Simulation summary

compound  symmetry  case  measured  method  remark  result
intermetallic Sr2Au  No. 58  (010) in-plane biaxial strain of -1.2%  -  HSE  -  density of states within about 0.2 eV of the Fermi level 0.550 states/eV per atom; energy relative to the unstrained cell 1.320 meV/atom; mean in-plane stress, positive in tension -0.354 GPa
Gd3GaO6 (gadolinium gallium oxide)  No. 146  -  -  GGA-PBEsol  -  net moment 2.10 μB/atom
intermetallic HfTi2In3  No. 164  -  -  PBEsol+SOC  -  density of states within about 0.2 eV of the Fermi level 0.935 states/eV per atom
ordered Ca2Zn0.5Cd0.5As2  No. 8  -  -  SevenNet-0 (machine-learned potential)  -  energy of formation -0.96 eV/atom
Zn8SnGe3O16  Cm  -  -  r²SCAN+D3(BJ)  -  volume 10.7 Å³/atom
Rh  No. 194  -  -  GGA-PBEsol  doubtful  mean Fermi velocity 4.115 10⁵ m/s
ordered AuSeBr0.75Cl0.25  No. 1  -  -  r²SCAN+D3(BJ)  -  density 7.004 g/cm³; mean distance to the nearest neighbour 2.406 Å; lattice constant a 6.063 Å; lattice constant b 7.370 Å; lattice constant c 7.764 Å; mean distance from Cl to its nearest neighbour 2.324 Å
Sn6SiO8  No. 216  7.5 GPa  -  HSE  without LO-TO splitting  top optical phonon 921 cm-1
hcp Au  P63/mmc  -  Au (Fm-3m): band gap = 0 eV (a metal, no gap)  HSE  -  calculated band gap 0.00 eV
AgAuI2  C2/m  -  -  B1WC  -  calculated band gap 3.14 eV
intermetallic MgSc3Pt2  No. 123  -  -  HISS  -  calculated band gap 0.00 eV
ordered PbGe0.5Si0.5O4  No. 12  -  -  HSE  -  calculated smallest direct gap 1.368 eV